tetragonal CsAuBr3 perovskite (I4/mmm) / DFT (PBE) / calculated bandgap energy: 0.73 eV; vs measured: optical gap 1.6 eV (distorted perovskite, optical reflectivity)
thallous fluoride (No. 221) / DFT (PBE) / m$_{e}$*: 0.24 m_0
tetragonal lead titanium oxide (No. 99), (110) plane strained biaxially by -0.5% / DFT (PBEsol) / lowest ω$_{opt}$(Γ) (< 0 if imaginary): 87.33 cm^-1 / relative permittivity ε$_{r}$ (electronic contribution, averaged over directions): 7.250 / static refractive index n(0) averaged over directions: 2.692; vs measured: unstrained PbTiO3 (P4mm): electronic permittivity 6.25; unstrained PbTiO3 (tetragonal, P4mm): refractive index 2.75 (at 589 nm)
Co$_{2}$Pd (No. 164), (0001) plane strained biaxially by -1% / DFT (PBEsol) / unit-cell edge length a: 2.562 angstrom / c: 6.245 angstrom / ρ: 10.49 g/cm3 / ⟨d$_{NN}$⟩: 2.449 angstrom / shortest Pd–neighbor distance in the first coordination shell: 2.562 angstrom / longest Pd bond length in the first coordination shell: 2.637 angstrom